Task: estimate the MACE-MPA-0 (machine-learned potential) result for ordered TiTa₀.₅Nb₀.₅Ru₂ [P4/mmm] (1 + 1 superlattice).
Answer: bulk modulus B 216 GPa

Q: What does DFT-PBE give for rutile TiO₂?
A: The bulk modulus B is 210 GPa.
Experiment gives it a bulk modulus of 215.5 GPa (rutile, adiabatic, ultrasonic).